Simulation summary

compound  space group  method  largest thickness-shear coupling k² [%]  maximum clamped-film piezoelectric constant e_31,f [C/m²]  highest piezoelectric harvester figure of merit [GPa]
MnLaSbO6  P312, trigonal  r²SCAN+U and HSE06  2.7  0.76  3.9
RuSbO4  I41md, tetragonal  r²SCAN and HSE06  0.1  0.18  0.32
AlInSeS2  Cmc21, orthorhombic  r²SCAN+rVV10 and r²SCAN  1.3  0.22  0.63
CsDySiS4  P212121  r²SCAN+rVV10 and r²SCAN  0.0  0.04  0.02
Cu2Bi2O2TeSe  P4mm, tetragonal  r2SCAN  0.2  0.10  0.01
PtBaTeO6  P312, trigonal  r2SCAN  2.1  0.44  2.1
AlPSe3S  P1, triclinic  r²SCAN+rVV10 and r²SCAN  1.0  0.21  0.6
TiCr2Sr3O9  C2, monoclinic  r²SCAN+U and PBEsol+U  0.1  0.50  0.51
In2MgGeO6  R3, rhombohedral  r2SCAN  2.9  0.40  1.5
CoLi2GeS4  Pc, monoclinic  r²SCAN and HSE06  1.3  0.19  0.56
GaSm3O6  Cmc21, orthorhombic  r2SCAN  1.6  0.38  1.2
digallium pentatelluride (Ga2Te5)  Cc, monoclinic  r²SCAN+rVV10 and r²SCAN  21.4  1.38  3.7
Ga4Ba5Te4S7  Imm2, orthorhombic  r²SCAN+rVV10 and r²SCAN  4.3  0.26  0.65
Na2MnGeO4  Pc  r²SCAN+U and HSE06  22.5  0.99  15.3
BiB2O4F  P32, trigonal  r2SCAN  2.8  0.29  0.6
half-Heusler ScPtSb  F-43m  r2SCAN  0.1  0.11  0.1
CdMg3Te4  P-43m, cubic  r²SCAN+rVV10 and r²SCAN  1.4  0.14  0.3
GaZn2PN4  I-4, tetragonal  r2SCAN  2.0  0.53  3.2
Cr4CoZnO8  F-43m, cubic  r²SCAN+U and HSE06  0.0  0.02  0.01
grattarolaite (Fe3O7P)  -  r²SCAN+U and HSE06  4.3  0.73  5.1
RhZrAs  F-43m, cubic  r2SCAN  0.1  0.11  0.06
niobium oxytriiodide (NbOI3)  C2, monoclinic  r²SCAN+rVV10 and r²SCAN  12.3  0.50  2.7
GaY3S6  Cmc21, orthorhombic  r2SCAN  0.3  0.23  0.5
half-Heusler BiPdNd  -  r²SCAN+rVV10 and r²SCAN  1.0  0.34  0.58